Simulation summary

[r2SCAN] LiCuGaAlS4 (I-4): density = 3.22 g/cm³, energy above competing phases = 13 meV/atom, cohesive energy = 4.05 eV/atom
[r2SCAN+rVV10] (1 0 1)-oriented Zn4Be16Se19 surface (I-4) (remark: may be polar): surface energy = 0.91 J/m²
[r2SCAN+rVV10] BiMgSbO6 (P321): volume = 12.0 Å³ per atom
[r2SCAN+rVV10] Pb2CdS3 (C2/m): shear modulus = 27 GPa, Young's modulus = 71 GPa
[HSE06] NiMnO3 (C2/m): formation energy = -1.56 eV per atom
[r2SCAN+rVV10] NaSr4GaAs2Te3 (Cccm): density = 4.66 g/cm³, energy above competing phases = 45 meV/atom, cohesive energy = 3.79 eV/atom
[G0W0 with spin-orbit coupling] RbScO2 (P63/mmc): calculated band gap = 5.97 eV
[r2SCAN] tricalcium dinitride (R-3c): volume = 18.1 Å³ per atom
[r2SCAN] (10-14)-oriented Sr6PbGeO2 surface (R32) (remark: on (10−14), N next to Sr, H to O and Sr): barrier to splitting adsorbed NH3 in r2SCAN = 0.11 eV, transition-state energy for splitting NH3 in r2SCAN = -0.57 eV
[r2SCAN] Ba4CaPt2In (I4/mcm): bulk modulus = 24 GPa
[r2SCAN] ZrGa2Si (Cmcm): net magnetic moment = 0.00 μB per atom
[r2SCAN] Mn2Co2NiRhSn2 (R3m), V(Co)^{×} center: change of the net moment by a vacancy = -2.39 μB
[r2SCAN] Lu7GeNb7WO32 (P2): electronic permittivity by r2SCAN = 4.91
[r2SCAN] YCoC (P42/mmc): bulk modulus = 136 GPa
[r2SCAN] LuCuO2 (P63/mmc): shear modulus = 39 GPa, Young's modulus = 108 GPa
[r2SCAN+rVV10] (01-18)-oriented RbY3S4 surface (R-3m): work function = 2.19 eV
[r2SCAN+rVV10] PbThCl6 (P-31c): formation energy = -2.09 eV per atom
[r2SCAN] Pt3Sn (P63/mmc): bulk modulus = 217 GPa
[r2SCAN] (1 0 1)-oriented HfZrTa2N6 surface (Amm2): surface energy = 1.44 J/m²
[r2SCAN+rVV10] CuCd3 (P63/mmc): volume = 17.9 Å³ per atom
[PBEsol] Sc2AlSi2 (P4/mbm): density = 3.38 g/cm³, energy above competing phases = -26 meV/atom, states at Fermi level = 0.34 per eV per atom
[r2SCAN+rVV10] La (Fm-3m): largest atomic moment = 0.14 μB, magnetisation = 0.00 T, size of the spin polarisation at Fermi level = 14 %, lead of parallel spins over the best other order = 6 meV per magnetic atom
[PBEsol] Ca3GaO (Pm-3m): formation energy = -1.42 eV per atom
[HSE06] Al7TiV7BO28 (P1): formation energy = -2.80 eV per atom
[r2SCAN] Al7Ta16NbO48 (Fmm2) (remark: the magnetic order is undecided): largest atomic moment = 0.19 μB, magnetisation = 0.00 T, lead of parallel spins over the best other order = -7.4 meV per magnetic atom
[HSE06] Al4Ge3Sb4SiO24 (Pmm2): calculated band gap with spin-orbit coupling = 4.14 eV
[r2SCAN] Li3LaN2 (P-3m1): volume = 11.3 Å³ per atom
[r2SCAN+rVV10] VS2 (P-62c): barrier to sliding = 0.13 meV/Å², barrier to sliding, at the harder gap if there are two = 0.13 meV/Å²
[r2SCAN+rVV10] Cu2HgSnTe2Se2 (C2): shear modulus = 20 GPa, Young's modulus = 55 GPa
[r2SCAN] NaMgAlB26C6N20 (P312): density = 2.28 g/cm³, energy above competing phases = 93 meV/atom, cohesive energy = 6.58 eV/atom
[r2SCAN] (0001)-oriented Ni3Pt2Ga10 surface (R-3m), ISPIN = 1: work function = 4.36 eV
[r2SCAN] NH4In4I5 (P-4): net magnetic moment = 0.00 μB per atom